{"compound": "Ba2BiTeO6", "space_group": "Fm-3m, cubic", "method": "r2SCAN", "electrons per atom (filled shells, Te 5s)": 1.2, "band centre from the Fermi level (filled shells, Te 5s) [eV]": -9.76, "electrons per atom (filled shells, Te 5p)": 1.5, "band centre from the Fermi level (filled shells, Te 5p) [eV]": -7.29, "electrons per atom (filled shells, O 2p)": 5.0, "band centre from the Fermi level (filled shells, O 2p) [eV]": -4.50}
{"compound": "CaMnP4O12", "space_group": "C2/c, monoclinic", "method": "r2SCAN+U", "bulk modulus [GPa]": 50}
{"compound": "CaSc2Ga6", "space_group": "Immm, orthorhombic", "method": "r2SCAN", "volume [Å³ per atom]": 20.3}
{"compound": "K2Hg3Te2", "space_group": "C2/m, monoclinic", "method": "r2SCAN+rVV10", "electron density of states mass [m_e]": 0.32, "effective density of conduction states at 300 K [per cm³]": 4.6e+18, "distance to the next conduction band [eV]": 1.19, "hole mass [m_e]": 0.99, "hole density of states mass [m_e]": 1.9, "effective density of valence states at 300 K [per cm³]": 6.7e+19}
{"compound": "Ba2BiFeS5", "space_group": "Pnma", "method": "r2SCAN+rVV10", "electron mass (along b) [m_e]": 1.6, "electron mass (along c) [m_e]": 9.4, "electron mass (along a) [m_e]": 15}
{"compound": "Y2FeGaC", "space_group": "P4/mmm, tetragonal", "method": "r2SCAN", "energy of formation [eV per atom]": -0.47}
{"compound": "Sr2MnUO6", "space_group": "P21/c", "method": "r2SCAN+U shifted to the HSE06 gap", "calculated onset above band gap [eV]": 0.72, "onset of direct absorption at 10 per μm [eV]": 3.23, "direct absorption at 589 nm [per μm]": 0.00, "efficiency of an ideal solar cell 0.5 μm thick by direct absorption [%]": 4.4}
{"compound": "CsCeAgSe3", "space_group": "P2_1/m, monoclinic", "method": "HSE06", "calculated least direct gap [eV]": 1.23, "calculated band gap with spin-orbit coupling [eV]": 1.03, "calculated least direct gap with spin-orbit coupling [eV]": 1.09}
{"compound": "CsTlSn2Cl6", "space_group": "C2/c", "method": "r2SCAN+rVV10", "field gradient Vzz (Sn) [×10²¹ V/m²]": -17.5, "field gradient's asymmetry (Sn)": 0.14}
{"compound": "YSbF8", "space_group": "P21/m", "method": "r2SCAN", "hole mass (along a) [m_e]": 8.7, "hole mass (along b) [m_e]": 18}
{"compound": "C12H12ErNaO12", "space_group": "C222_1, orthorhombic", "method": "r2SCAN+rVV10", "remark": "4f levels left out", "energy above hull [meV/atom]": 131, "density [g/cm³]": 2.38}
{"compound": "Cs2Mg(H2P2O7)2·2H2O", "space_group": "P-1", "method": "r2SCAN shifted to the HSE06 gap", "refractive index at 589 nm (at 45° from a)": 1.52, "refractive index at 589 nm (at 45° from b)": 1.53, "refractive index at 589 nm (at 22° from c)": 1.56}
{"compound": "LiWSb2O8", "space_group": "Cmmm", "method": "r2SCAN+U", "electron mass (along a) [m_e]": 0.33, "electron mass (along c) [m_e]": 0.44, "electron mass (along b) [m_e]": 0.55}
{"compound": "PbMn3(CO3)4", "space_group": "R32, rhombohedral", "method": "r2SCAN+U", "electron density of states mass [m_e]": 4.4, "effective density of conduction states at 300 K [per cm³]": 2.3e+20, "distance to the next conduction band of its spin [eV]": 0.00, "hole mass [m_e]": 4.9, "hole density of states mass [m_e]": 5.6, "effective density of valence states at 300 K [per cm³]": 3.3e+20}
{"compound": "LaGdO2I2", "space_group": "P4mm", "method": "r2SCAN+rVV10", "mean spins with what they induce (Gd) [μB]": 7}
{"compound": "Sc2RuAl", "space_group": "P4/mmm, tetragonal", "method": "r2SCAN", "interband ε2 (0.5 eV)": 27, "interband ε2 (0.75 eV)": 21, "interband ε2 (1 eV)": 11, "interband ε2 (1.25 eV)": 22, "interband ε2 (1.5 eV)": 26, "interband ε2 (2 eV)": 19}
{"compound": "CsKRuO4", "space_group": "P2_1/m, monoclinic", "method": "HSE06", "calculated least direct gap [eV]": 2.70}
{"compound": "CoPd6Cu", "space_group": "Fm-3m, cubic", "method": "r2SCAN", "log moment slope with log volume": 0.61, "hydrostatic bulk modulus [GPa]": 175}
{"compound": "VMnB4", "space_group": "P6/mmm, hexagonal", "method": "r2SCAN", "electrons per atom (filled shells, V 3d)": 3.9, "band centre from the Fermi level (filled shells, V 3d) [eV]": -3.46, "electrons per atom (filled shells, Mn 3d)": 5.7, "band centre from the Fermi level (filled shells, Mn 3d) [eV]": -3.26, "electrons per atom (filled shells, B 2p)": 2.6, "band centre from the Fermi level (filled shells, B 2p) [eV]": -6.32}
{"compound": "ScNiRhAl", "space_group": "F-43m", "method": "r2SCAN", "nearest neighbours (Ni–Al) [Å]": 2.65, "nearest neighbours (Sc–Ni) [Å]": 2.65, "nearest neighbours (Sc–Rh) [Å]": 2.65}
{"compound": "Y2Ni3PdGe4", "space_group": "P-4m2, tetragonal", "method": "r2SCAN", "electrons per atom (filled shells, Y 4d)": 2.1, "band centre from the Fermi level (filled shells, Y 4d) [eV]": -2.78, "electrons per atom (filled shells, Ni 3d)": 8.9, "band centre from the Fermi level (filled shells, Ni 3d) [eV]": -2.21, "electrons per atom (filled shells, Pd 4d)": 9.2, "band centre from the Fermi level (filled shells, Pd 4d) [eV]": -3.85}
{"compound": "YCo2SiC", "space_group": "Cmcm, orthorhombic", "method": "r2SCAN", "states at the Fermi level per eV per atom of its element (Y 4d)": 0.21, "states at the Fermi level per eV per atom of its element (Co 3d)": 0.52, "states at the Fermi level per eV per atom of its element (Si 3p)": 0.13, "states at the Fermi level per eV per atom of its element (C 2p)": 0.18}
{"compound": "C14H17IO3", "space_group": "P-1", "method": "r2SCAN+rVV10", "mean electron mass [electron masses]": 12.00}
{"compound": "Sc2NiP", "space_group": "Amm2, orthorhombic", "method": "r2SCAN", "electrons per atom (filled shells, Sc 3d)": 1.9, "band centre from the Fermi level (filled shells, Sc 3d) [eV]": -2.32, "electrons per atom (filled shells, Ni 3d)": 8.9, "band centre from the Fermi level (filled shells, Ni 3d) [eV]": -2.24, "electrons per atom (filled shells, P 3p)": 4.1, "band centre from the Fermi level (filled shells, P 3p) [eV]": -4.12}
{"compound": "KLi3TiO4", "space_group": "P-1, triclinic", "method": "r2SCAN", "electrons per atom (filled shells, K 3p)": 6.0, "band centre from the valence band top (filled shells, K 3p) [eV]": -11.57, "electrons per atom (filled shells, Ti 3d)": 2.2, "band centre from the valence band top (filled shells, Ti 3d) [eV]": -1.99, "electrons per atom (filled shells, O 2p)": 5.2, "band centre from the valence band top (filled shells, O 2p) [eV]": -1.30}
{"compound": "Cs2Zn3SiP4", "space_group": "C222, orthorhombic", "method": "r2SCAN", "electron density of states mass [m_e]": 0.70, "effective density of conduction states at 300 K [per cm³]": 1.5e+19, "distance to the next conduction band [eV]": 0.81, "hole mass [m_e]": 0.80, "hole density of states mass [m_e]": 1.4, "effective density of valence states at 300 K [per cm³]": 4.1e+19}
{"compound": "C8H22CeCl3O3", "space_group": "P-1, triclinic", "method": "r2SCAN+rVV10", "calculated least direct gap [eV]": 1.03}
{"compound": "ZrTiPdAu", "space_group": "P4mm, tetragonal", "method": "r2SCAN", "resistivity times mean free path along worst axis [×10⁻¹⁶ Ω m²]": 26.0}
{"compound": "RbNaMoO4", "space_group": "P2_1/m, monoclinic", "method": "r2SCAN", "electron mass (at 17° from a) [m_e]": 3.4, "electron mass (along b) [m_e]": 6.9, "electron mass (at 17° from the normal to the ab plane) [m_e]": 8.5}
{"compound": "YCo2Zn4", "space_group": "I4/mmm, tetragonal", "method": "r2SCAN", "largest spin moment within a sphere [μB]": 1.81}
{"compound": "MgMnTe4", "space_group": "P2_1/c, monoclinic", "method": "r2SCAN+rVV10", "quadrupole coupling size (Mn) [MHz]": 5.67, "highest NQR line (Mn) [MHz]": 1.70}
{"compound": "Ba2MnTeSe2", "space_group": "Pnma, orthorhombic", "method": "r2SCAN+rVV10", "mean Bader charge (Ba) [e]": 1.44, "mean Bader charge (Mn) [e]": 0.97, "mean Bader charge (Te) [e]": -1.19, "mean Bader charge (Se) [e]": -1.33}